[TASK] interstitial H near the interface of SiO2 on Si0.75Ge0.25(001) strained to Si, distance to interface 2 = 0.9 Å, in a-SiO2, CN(O) = 1 at q = +1, CN(Si) = 1 at q = -1 (remark: one site in one model; its rebonding leaves an atom further out short of a bond; the same calculation in HSE06 missed its lab check): transition level above valence band of Si0.75Ge0.25 (+1/0) = 0.07 eV
[RPBE] interstitial B at the metastable form of the coincidence interface of RuAl(110) with O-terminated α-quartz SiO2(0001), areal solute density 1/1.26 nm⁻², commensurate 10:6 surface cells, θ = 0°, ε(SiO2) = 1.1%, -1% (remark: not checked against measurements; an idealized interface, with no sites tried inside the SiO2; the partner has distorted; the clean interface may be only metastable; it's nearly two separate defects in one place; may depend strongly on the coverage; the host has moments that may be an artifact; the interface was relaxed in a higher electronic state): segregation energy from an interstitial site in bulk RuAl (negative if bound) (most stable site) = -1.97 eV
[r2SCAN+rVV10] (Li, Ta)-codoped AlN in the rocksalt structure (12.5% and 12.5% of cation sites, respectively), fully relaxed Al36Li6Ta6N48 supercell, one special quasi-random structure: mean Bader charge of Al = 2.54 e, mean Bader charge of Ta = 2.64 e, mean Bader charge of Li = 0.88 e, mean Bader charge of N = -2.34 e
[PBEsol ΔSCF on r2SCAN+rVV10 geometries] TiO2(101) (anatase, clean surface), surface O atom (bonded to 3 Ti, and to Si of the adsorbate; 0.3 Å below the adsorbate-free surface's top heavy atom) beside intact adsorbed SiF4, coverage = 0.86/nm2 (remark: its lab check passed, but had no case like this; at best metastable, as a reacted form is lower): core-level O 1s binding energy (from the vacuum level of the adsorbate-free surface, calibrated to one measured line) = 537.12 eV, core-level O 1s binding-energy shift (relative to the substrate's own line) = 1.45 eV
[r2SCAN+rVV10] layered hexagonal (held flat) Al0.75Sc0.25N with Si on 2.08% of the cation sites and C on 2.08% of the anion sites, stress-free, one quasi-random Al35Sc12SiCN47 cell (remark: not checked against measurements): energy relative to the wurtzite phase = 126.3 meV per formula unit
[rev-vdW-DF2] SiH3Cl adsorbed on the Si-terminated Mo3Si(110) surface pre-covered by 8.9 Cl nm⁻², cell cross-section 1.35 nm^2 (remark: this method missed its lab check on clean surfaces): adsorption energy (negative if bound) = -0.24 eV
[transition-state theory on RPBE with r2SCAN+rVV10's prefactor] single In adatom at a close-packed step of Ir(100) (remark: the same calculation in r2SCAN+rVV10 missed its lab check on barriers): rate per path of hopping along the step's foot (25 °C) = 2.4e+06 s⁻¹, rate per path of hopping along the step's foot (100 °C) = 4e+07 s⁻¹, rate per path of hopping along the step's foot (250 °C) = 9.9e+08 s⁻¹, rate per path of hopping along the step's foot (400 °C) = 5.8e+09 s⁻¹
[DFT-PBEsol] tantalum in Im-3m, no. 229, Ta-site Bi impurity at the mixed dislocation (b = 1/2⟨111⟩, character angle 71°), b = 1/2⟨111⟩, ξ ∥ ⟨111⟩, (110) glide plane, defect repeated periodically every 8.5 Å along the line: distance from Bi to its nearest atom (at the core) = 2.91 Å, Löwdin charge of Bi (at the core) = -0.06 e, distance of its best site from the core's centre = 2.4 Å, excess Voronoi volume of its best site in the clean core = 9.8 %
[DFT-HSE06] tetragonal lead titanate in P4mm, no. 99, Be_Pb center: distance from the Be atom to its nearest neighbour, O (charge 0) = 1.58 Å, displacement of the Be atom from the lattice site (charge 0) = 1.41 Å
[DFT-HSE06] interstitial O near the interface of amorphous ZrO2 on amorphous Al2O3, 5.3 Å into the amorphous ZrO2 from interface 1, bonded to 1 O + 2 Zr at charge +2, bonded to 3 Zr at charge -2 (remark: one site in one model; its depth differs with its charge; this method missed its lab check): isotropic O-17 hyperfine coupling of the atom with the most spin (charge state -1) = -86.7 MHz
[DFT-PBEsol] Co substituting for Al at the coincidence interface of Al-terminated θ-CuAl2(001) with Ti(0001), 1.08 nm² of interface per solute atom, supercell with 3:15 surface cells, rotation angle 15°, in-plane strains in Ti of 0.1% and -3.6% (remark: the same calculation in r2SCAN missed its lab check; an idealized interface, with no sites tried inside the Ti; the partner has distorted; may depend strongly on the coverage; the interface was relaxed in a higher electronic state; the conductor would break within itself first; the fracture surfaces are metastable): Rice-Wang change in the work of separation per solute atom (negative if embrittling) (solute on the Ti fracture surface) = 1.10 eV
[r2SCAN+rVV10] amorphous In2O3, reaction In-O + CH3OH → In-OCH3 + H-O of one molecule with one In-O bond, at one 2.16 Å bond picked as typical, with the attacked In bonded to 6 O, and the leaving O to 4 In at angles of 100°, 110° and 127° to the bond (remark: this method missed its lab check on reaction energies; a learned potential made the glass; other bonds change too; the search is unsure in glasses with a metal; the molecule falls apart with no barrier; includes a lasting rearrangement of the glass): reaction energy (from the free gas and the empty glass, negative if favourable) = 3.04 eV
[DFT-r2SCAN] A-type lanthanum oxide, Si_La–Si_La pair, charge 0, C1 but nearly Cs symmetry, local vibrational mode: the 4th highest of 6: share of the mode's kinetic energy (on an O 1.67 Å from the defect's Si) = 0.40, share of the mode's kinetic energy (on an O 1.66 Å from the defect's Si) = 0.31, share of the mode's kinetic energy (on the defect's Si with the shorter distance to its nearest O) = 0.17, share of the mode's kinetic energy (on an O 1.64 Å from the defect's Si) = 0.09
[r2SCAN ΔSCF on r2SCAN+rVV10 geometries] pristine C54 TiSi2(001), surface Si atom (bonded to 2 Si and 3 Ti, and to C of the adsorbate; 0.1 Å below the adsorbate-free surface's top heavy atom) beside intact adsorbed CH2, coverage = 0.64/nm2 (remark: its lab check passed, but had no case like this; the thin slab distorts; the surface is metastable, as it has a lower form): core-level Si 2p3/2 binding energy (from the Fermi level, calibrated to one measured line) = 99.43 eV, core-level Si 2p3/2 binding-energy shift (relative to the substrate's own line) = 0.45 eV, initial-state part of the Si 2p3/2 shift (relative to the substrate's own line) = 0.45 eV, final-state (screening) part of the Si 2p3/2 shift (relative to the substrate's own line) = 0.00 eV
[PBEsol on r2SCAN+rVV10 geometries] rocksalt SrO with 2 Sr replaced by Mg in a supercell of 16 formula units, unstressed Cm phase, single quasi-random configuration, pseudocubic frame with a ≤ b ≤ c (remark: not checked against measurements): mean Born effective charge of O along a = -2.42 e, mean Born effective charge of O along b = -2.39 e, mean Born effective charge of O along c = -2.39 e
[HISS] beta-gallium oxide, O_i center, spin-polarized, total moment 0 μB at charge state 0 and 1 μB at charge state -1, not the lowest-energy structure but a metastable one at charge state 0 (remark: a lower electronic state was found; one charge is never the lowest (negative U); one vibration describes it poorly; from an extrapolated curve; such values missed their lab check): Huang Rhys factor (charge -1, from the geometry of charge 0) = 150